Computed values

r2SCAN+rVV10 gives the (210) facet of ordered In0.75Ga0.25Sb (P-43m) (remark: perhaps lowered by a distortion) a surface energy of 0.5 J/m2.

DFT (r2SCAN) predicts that the (0001) facet of BaZrTeO6 (P-31c) has a surface energy of 0.7 J/m2.

DFT (r2SCAN) predicts that the (20-1) facet of Sc2Mn3Al (C2) has a surface energy of 1.6 J/m2.

DFT (r2SCAN) gives the (01-15) surface of Li3ScIn4 (R-3m) a surface energy of 0.8 J/m2.

r2SCAN+rVV10 predicts that the (22-1) facet of In5SnAs3Te (P1) has a surface energy of 0.6 J/m2.

r2SCAN+rVV10 gives the (012) facet of Sb(N3)Cl4 (P2_1/c) a surface energy of 0.1 J/m2.

r2SCAN+rVV10 gives the (100) surface of SrBiO3 (P21/c) a surface energy of 0.9 J/m2.

r2SCAN+rVV10 predicts that the (001) facet of Ag2SbSe3 (C2/m) has a surface energy of 0.2 J/m2.

DFT (r2SCAN) predicts that the (30-31) surface of NiRh3 (P63/mmc) has a surface energy of 2.3 J/m2.

r2SCAN+rVV10 predicts that the (101) facet of Ba2ZnSe3 (Pnma) has a surface energy of 0.6 J/m2.

DFT (r2SCAN) gives the (11-1) surface of Hf3SnO8 (P2) a surface energy of 1.5 J/m2.

DFT (r2SCAN) gives the (001) facet of Zr2Cd (I4/mmm) a surface energy of 1.4 J/m2.

DFT (r2SCAN) predicts that the (1-10) facet of Sr5Ti5O13 (P-1) has a surface energy of 1.1 J/m2.

DFT (r2SCAN) predicts that the (20-21) facet of Mo9Se11 (P6_3/m) has a surface energy of 0.3 J/m2.

DFT (r2SCAN) gives the (10-10) surface of Mg3In2Se6 (R3) a surface energy of 0.5 J/m2.

DFT (r2SCAN) gives the (331) surface of UMn (Fd-3m) a surface energy of 2.2 J/m2.